Calculated properties

| Compound | Symmetry | Case | Theory | Result | experiment |
|---|---|---|---|---|---|
| WTeS | Cmc21 | - | r2SCAN+rVV10 | net magnetic moment μ 0.00 μB/atom | - |
| Mg2TiO4 | #13 | - | DFT (r2SCAN) | net magnetic moment μ 0.00 μB/atom | - |
| L11 PtCu | #166 | - | DFT (r2SCAN) | calculated energy band gap 0.00 eV | - |
| YHf2WRe5 | C2221 | (310) surface | DFT (r2SCAN) | surface formation energy 2.74 J m⁻² | - |
| MnCo4Al5 | #83 | - | DFT (r2SCAN) | ΔHf -0.46 eV per atom | - |
| (101) Ra2InSb2F surface | #132 | - | r2SCAN+rVV10 | surface formation energy 0.59 J m⁻² | - |
| ordered ZnTe0.5Se0.5 | #160 | - | hybrid DFT (HSE06) | calculated lowest direct bandgap 1.55 eV; calculated fundamental gap including spin–orbit effects 1.26 eV | ZnTe0.5Se0.5 (alloy, F-43m): band gap = 2.3 eV |
| NbB3O7 | #35 | - | DFT (r2SCAN) | ρ_calc 4.01 g/cc; decomposition energy (negative if stable) 145 meV atom⁻¹; atomization energy per atom 6.62 eV per atom | - |
| BaZr4N6 | #13 | - | revTPSS | net magnetic moment μ 0.00 μB/atom | - |
| CdBe4Te5 | #5 | - | r2SCAN+rVV10 | ρ_calc 5.33 g/cc; decomposition energy (negative if stable) 27 meV atom⁻¹; atomization energy per atom 3.38 eV per atom | - |
| Zr5Pb3 | #193 | - | r2SCAN+rVV10 | shear modulus μ 46.2 GPa; Young's modulus 121 GPa | - |
| CaBi4Si3O13 | #173 | - | hybrid DFT (HSE06) | calculated lowest direct bandgap 4.88 eV | - |
| MoTeSe | P-3m1 | - | a fit to the RPA's screening (on r2SCAN's bands) | range-separation parameter 1.32 Å⁻¹ | - |
| V4WMo3O22 | Cc | - | DFT (r2SCAN) | ΔHf -2.27 eV per atom | - |
| YBeAlO4 | Pnma | - | DFT (r2SCAN) | ΔHf -3.40 eV per atom | - |
| Hf3Pd6In | #123 | - | DFT (r2SCAN) | ρ_calc 12.41 g/cc; decomposition energy (negative if stable) 23 meV atom⁻¹; atomization energy per atom 5.38 eV per atom; D(EF) 0.64 per eV per atom | - |